Simulation summary

Within PBEsol with a finer k-mesh on r²SCAN+rVV10 geometries, a PbTiO3(001) thin-film capacitor (polar tetragonal P4mm phase) with Rh-terminated RhAl(001) electrodes at zero bias (short circuit) (thickness 17 cation planes, terminated by TiO2, RhAl in the CsCl structure strained to match the ferroelectric, abrupt junctions, single-domain state) (remark: the same calculation in HSE06 missed its lab check; the electrode is strained by up to 7.8%; carriers spilled into the film in r2SCAN+rVV10, so barriers and fields reflect a pinned band edge, not the interface) is found to have a Schottky barrier for electrons Φ_Bn (P away from the contact) of 0.68 eV, an electron barrier height for polarization directed toward the interface of -0.24 eV, a hole barrier height for polarization directed away from the interface of 0.97 eV and a φ_Bp at the interface where P points from the film into the electrode of 1.89 eV.

a TaN(001)/Pca2_1-Hf0.5Zr0.5O2(001)/TaN(001) capacitor under short-circuit boundary conditions (thickness: 8 cation planes, alloy: ordered, electrodes: TaN (B1) strained to the film, model: abrupt single-domain, P reference: cubic fluorite) was studied in PBEsol on r²SCAN+rVV10 geometries (remark: the same calculation in HSE06 missed its lab check; the electrode is strained by up to 6.9%), where its Schottky barrier for electrons Φ_Bn (P away from the contact) equals 1.18 eV, its electron barrier height for polarization directed toward the interface equals 0.92 eV, its hole barrier height for polarization directed away from the interface equals 2.86 eV and its φ_Bp at the interface where P points from the film into the electrode equals 3.12 eV.

a ferroelectric Pca2_1 Hf0.5Zr0.5O2(111) film sandwiched between Ru(0001) electrodes under short-circuit conditions (6 cation planes thick, ordered alloy, hcp Ru strained to fit the film, abrupt single-domain model, polarization counted from cubic fluorite, with Nb in place of all the outermost cations and 1/2 O added for each outermost cation at its top interface, polarized away from the top interface) was studied in PBEsol with a finer k-mesh on r²SCAN+rVV10 geometries (remark: the same calculation in HSE06 missed its lab check), where its Schottky barrier for electrons Φ_Bn (P away from the contact) equals 1.23 eV, its electron barrier height for polarization directed toward the interface equals 1.75 eV, its hole barrier height for polarization directed away from the interface equals 2.77 eV and its φ_Bp at the interface where P points from the film into the electrode equals 2.25 eV.

Within r²SCAN+rVV10, a shorted capacitor of wurtzite Al0.75Sc0.25N (0001) between N-ended TaN(111) electrodes (8 cation planes thick, ordered alloy with zigzag chains of the rarer cation, rock-salt TaN strained to fit the film, abrupt single-domain model) (remark: the same calculation in HSE06 missed its lab check; an electrode reconstructed) is found to have a Schottky barrier for electrons Φ_Bn (P away from the contact) of 1.75 eV, an electron barrier height for polarization directed toward the interface of 2.21 eV, a hole barrier height for polarization directed away from the interface of 2.50 eV and a φ_Bp at the interface where P points from the film into the electrode of 2.04 eV.

a w-AlN(0001) capacitor (Cu(001) electrodes, shorted, V = 0) (single-domain film of 8 cation layers, abrupt interfaces, fcc-Cu coherently strained to the film) was studied in PBEsol with a finer k-mesh on r²SCAN+rVV10 geometries (remark: the same calculation in HSE06 missed its lab check; the electrode is strained by up to 6.4%), where its Schottky barrier for electrons Φ_Bn (P away from the contact) equals 2.96 eV, its electron barrier height for polarization directed toward the interface equals 2.15 eV, its hole barrier height for polarization directed away from the interface equals 1.24 eV and its φ_Bp at the interface where P points from the film into the electrode equals 2.04 eV.

Within PBEsol on r²SCAN+rVV10 geometries, a w-AlN(0001) capacitor (Al(111) electrodes, shorted, V = 0) (single-domain film of 6 cation layers, abrupt interfaces, fcc-Al coherently strained to the film) (remark: the same calculation in HSE06 missed its lab check; the film is so thin that its interfaces distort its middle; an electrode reconstructed) is found to have a Schottky barrier for electrons Φ_Bn (P away from the contact) of 1.83 eV, an electron barrier height for polarization directed toward the interface of 1.91 eV, a hole barrier height for polarization directed away from the interface of 2.39 eV and a φ_Bp at the interface where P points from the film into the electrode of 2.31 eV.

Within TASK on r²SCAN+rVV10 geometries, a shorted capacitor of polar (Pca21) HfO2 (001) between Mo(110) electrodes (8 cation planes thick, bcc Mo strained to fit the film, abrupt single-domain model, polarization counted from cubic fluorite) (remark: the same calculation in HSE06 missed its lab check) is found to have a Schottky barrier for electrons Φ_Bn (P away from the contact) of 2.48 eV, an electron barrier height for polarization directed toward the interface of 2.74 eV, a hole barrier height for polarization directed away from the interface of 3.37 eV and a φ_Bp at the interface where P points from the film into the electrode of 3.12 eV.

the short-circuited Al/PbTiO3/Al heterostructure (tetragonal P4mm film, all layers (001)-oriented) (17 cation planes thick, ending in TiO2, fcc Al strained to fit the film, abrupt single-domain model) was studied in PBEsol with a finer k-mesh on r²SCAN+rVV10 geometries (remark: the same calculation in HSE06 missed its lab check; sensitive to the k-mesh; carriers spilled into the film in r2SCAN+rVV10, so barriers and fields reflect a pinned band edge, not the interface), where its Schottky barrier for electrons Φ_Bn (P away from the contact) equals 0.00 eV, its electron barrier height for polarization directed toward the interface equals -0.29 eV, its hole barrier height for polarization directed away from the interface equals 1.64 eV and its φ_Bp at the interface where P points from the film into the electrode equals 1.93 eV.

a shorted metal-ferroelectric-metal structure of Pca2_1 Hf0.5Zr0.5O2(001) with Ti-terminated TiN(111) as top and bottom electrodes (8 cation layers thick, ordered alloy, rock-salt TiN strained to match the film, abrupt interfaces, single domain, polarization referenced to cubic fluorite, 1/6 extra O per outermost cation at the top interface, polarization pointing away from that interface) was studied in LDA on r²SCAN+rVV10 geometries (remark: the same calculation in HSE06 missed its lab check; the film became distorted at an interface), where its Schottky barrier for electrons Φ_Bn (P away from the contact) equals 0.64 eV, its electron barrier height for polarization directed toward the interface equals 0.45 eV, its hole barrier height for polarization directed away from the interface equals 3.33 eV and its φ_Bp at the interface where P points from the film into the electrode equals 3.52 eV.

the short-circuited Al/BaTiO3/Al heterostructure (tetragonal P4mm film, all layers (001)-oriented) (16 cation planes thick, ending in TiO2 below and BaO above, fcc Al strained to fit the film, abrupt single-domain model, polarized toward the top interface, polarity named as it started) was studied in LDA on r²SCAN+rVV10 geometries (remark: the same calculation in HSE06 missed its lab check; the film lost most of its polarization as it relaxed; an electrode reconstructed; carriers spilled into the film in r2SCAN+rVV10, so barriers and fields reflect a pinned band edge, not the interface; rough, as the potential in the film isn't linear), where its Schottky barrier for electrons Φ_Bn (P away from the contact) equals -0.22 eV, its electron barrier height for polarization directed toward the interface equals -0.61 eV, its hole barrier height for polarization directed away from the interface equals 1.93 eV and its φ_Bp at the interface where P points from the film into the electrode equals 2.31 eV.

Within RPBE on r²SCAN+rVV10 geometries, a shorted capacitor of polar (Pca21) Hf0.5Zr0.5O2 (001) between W(111) electrodes (8 cation planes thick, ordered alloy, bcc W strained to fit the film, abrupt single-domain model, polarization counted from cubic fluorite) (remark: the same calculation in HSE06 missed its lab check; the electrode is strained by up to 6.7%) is found to have a Schottky barrier for electrons Φ_Bn (P away from the contact) of 1.37 eV, an electron barrier height for polarization directed toward the interface of 1.97 eV, a hole barrier height for polarization directed away from the interface of 2.81 eV and a φ_Bp at the interface where P points from the film into the electrode of 2.21 eV.

a shorted capacitor of wurtzite Al0.67Sc0.33N (0001) between Rh(110) electrodes (8 cation planes thick, ordered alloy with zigzag chains of the rarer cation, fcc Rh strained to fit the film, abrupt single-domain model) was studied in LDA on r²SCAN+rVV10 geometries (remark: the same calculation in HSE06 missed its lab check; the electrode is strained by up to 5.0%), where its Schottky barrier for electrons Φ_Bn (P away from the contact) equals 1.56 eV, its electron barrier height for polarization directed toward the interface equals 0.73 eV, its hole barrier height for polarization directed away from the interface equals 0.95 eV and its φ_Bp at the interface where P points from the film into the electrode equals 1.78 eV.

Within PBEsol in Quantum ESPRESSO on r²SCAN+rVV10 geometries, a wurtzite-structured Al0.67Sc0.33N(0001) thin film with boron-terminated ZrB2(0001) top and bottom electrodes shorted together (8 cation layers thick, ordered alloy with zigzag minority-cation chains, AlB2-type ZrB2 strained to match the film, abrupt interfaces, single domain) (remark: the same calculation in HSE06 missed its lab check) is found to have a Schottky barrier for electrons Φ_Bn (P away from the contact) of 1.00 eV, an electron barrier height for polarization directed toward the interface of 2.03 eV, a hole barrier height for polarization directed away from the interface of 2.03 eV and a φ_Bp at the interface where P points from the film into the electrode of 1.00 eV.

a short-circuited metal-ferroelectric-metal capacitor of P4mm PbTiO3(001) with SrO-terminated SrRuO3(001) as the metal (single-domain TiO2-terminated slab, 17 cation layers thick, cubic perovskite SrRuO3 constrained to the slab's in-plane lattice, abrupt contacts) was studied in TASK on r²SCAN+rVV10 geometries (remark: the same calculation in HSE06 missed its lab check; sensitive to spin; carriers spilled into the film in r2SCAN+rVV10, so barriers and fields reflect a pinned band edge, not the interface), where its Schottky barrier for electrons Φ_Bn (P away from the contact) equals 1.71 eV, its electron barrier height for polarization directed toward the interface equals 0.09 eV, its hole barrier height for polarization directed away from the interface equals 0.73 eV and its φ_Bp at the interface where P points from the film into the electrode equals 2.35 eV.

a w-Al0.67Sc0.33N(0001) capacitor (Al(111) electrodes, shorted, V = 0) (8 cation planes thick, ordered alloy with zigzag chains of the rarer cation, fcc Al strained to fit the film, abrupt single-domain model, with 1/3 H added for each outermost cation at its top interface, polarized away from the top interface) was studied in PBEsol with a finer k-mesh on r²SCAN+rVV10 geometries (remark: the same calculation in HSE06 missed its lab check; an electrode reconstructed), where its Schottky barrier for electrons Φ_Bn (P away from the contact) equals 0.71 eV, its electron barrier height for polarization directed toward the interface equals 0.87 eV, its hole barrier height for polarization directed away from the interface equals 2.16 eV and its φ_Bp at the interface where P points from the film into the electrode equals 2.00 eV.

Within TASK on r²SCAN+rVV10 geometries, a short-circuited metal-ferroelectric-metal capacitor of P4mm PbZr0.5Ti0.5O3(001) with SrO-terminated SrRuO3(001) as the metal (17 cation planes thick, ending in (Zr,Ti)O2, ordered alloy, cubic perovskite SrRuO3 strained to fit the film, abrupt single-domain model) (remark: the same calculation in HSE06 missed its lab check; sensitive to spin; a band edge is near the Fermi level in r2SCAN+rVV10, so carriers may spill into the film) is found to have a Schottky barrier for electrons Φ_Bn (P away from the contact) of 2.62 eV, an electron barrier height for polarization directed toward the interface of 0.29 eV, a hole barrier height for polarization directed away from the interface of 0.82 eV and a φ_Bp at the interface where P points from the film into the electrode of 3.15 eV.